First-principles data

Calculations on tetragonal titanium aluminum nitride TiAlN2 (P4/mmm) with DFT-LDA yield a cell volume per atom of 8.7 Å^3/atom.

Calculations on FeB-type TiSi (biaxially strained by +1% in the (001) plane) with r2SCAN meta-GGA yield a resistivity ρ at 300 K of 22.1 μΩ-cm. Measurements on unstrained TiSi (Pnma) find a resistivity of 63 μΩ cm (298 K).

With GGA-PBEsol, we obtain for Tl2BaSn2Te4 (C2/m) a frequency of the lowest Γ-point optical mode (negative values denote imaginary frequencies) of 22.77 cm⁻¹.

Calculations on monoclinic lanthanum lutetium bismuth oxide La3Lu3Bi2O6 (Cm) with HSE06 hybrid DFT yield a cell volume per atom of 20.0 Å^3/atom.

With GGA-PBEsol, we obtain for tetragonal Zr4RuRh intermetallic (P4/mmm) (remark: without LO-TO splitting) a highest-frequency Γ mode without LO–TO splitting of 240 cm⁻¹.

Calculations on rhombohedral LaPdCuZn intermetallic (R3m) with HISS yield a frequency of the lowest Γ-point optical mode (negative values denote imaginary frequencies) of 82.48 cm⁻¹.

Calculations on tetragonal calcium chromium molybdenum oxide Ca2CrMoO8 (I-4m2) with GGA-PBEsol yield an average electron effective mass of 1.72 m₀.

Calculations on Ba2P (I41/amd) with GGA-PBEsol yield a bulk modulus K of 18 GPa.

Calculations on Mg2In2O5 (R3m) (+3% uniaxial strain along [0001]) with GGA-PBEsol (remark: without LO-TO splitting) yield a highest-frequency Γ mode without LO–TO splitting of 682 cm⁻¹.

With HSE06 hybrid DFT, we obtain for cubic Ta3VPt4Al4 intermetallic (P-43m) a cell volume per atom of 17.8 Å^3/atom.

Calculations on 2H-VS2 (P6_3/mmc) with rVV10 yield a computed electronic band gap of 0.00 eV.

Calculations on orthorhombic calcium iridium rhodium nitride Ca2IrRhN2 (Pmmm) with PET-OMat-S (machine-learned potential) yield a bulk modulus K of 100 GPa.

Calculations on Co4CuAgAl2 (Cmmm) (+4.5% biaxial strain in the (001) plane, other dimensions held) with r2SCAN meta-GGA yield an electronic DOS in a window of about ±0.2 eV centered on the Fermi energy of 0.415 states/eV per atom, a spin polarization near the Fermi level of -17.87 %, a maximum local spin moment of 1.722 μB, a strain energy per atom of 50.43 meV per atom and an average in-plane normal stress (+ tensile, − compressive) of 12.70 GPa.

With r2SCAN meta-GGA, we obtain for cubic scandium tin oxide Sc3SnO (Pm-3m) a cell volume per atom of 17.4 Å^3/atom.

Calculations on cubic ZrNbVW intermetallic (F-43m) with r2SCAN meta-GGA yield a cell volume per atom of 17.1 Å^3/atom.

With r2SCAN meta-GGA, we obtain for tetragonal platinum palladium silicide PtPdSi4 (P4/mmm) a computed electronic band gap of 0.00 eV.